Calculations on LaZn3Al (Cmme) with DFT (r2SCAN) yield a volume-specific absorption cross-section σ_abs/V of a small sphere in H₂O (400–700 nm) of 15 μm²/μm³ and a volume-specific absorption cross-section σ_abs/V of a small sphere in H₂O (700–1350 nm) of 6.5 μm²/μm³.
With r2SCAN+rVV10, we obtain for CoPtS4 (C2/m) a volume-specific absorption cross-section σ_abs/V of a small sphere in H₂O (400–700 nm) of 11 μm²/μm³ and a volume-specific absorption cross-section σ_abs/V of a small sphere in H₂O (700–1350 nm) of 6.4 μm²/μm³.